DFT (r2SCAN) predicts that In6AlP5Sb2 (R3m) has a mean atomic volume of 27.5 Å^3/atom.
PET-OMat-S+D3(BJ) (machine-learned potential) predicts that RbAlS2 (Immm) has a mean atomic volume of 27.8 Å^3/atom.
PET-OMat-S (machine-learned potential) gives NbTaCr2C4 (R3m, #160) (R3m configuration, 30% heteroatomic pairs) a mean atomic volume of 10.1 Å^3/atom.
DFT-PBEsol gives Zr6Co4AgAu (I4/mmm) a mean atomic volume of 16.7 Å^3/atom.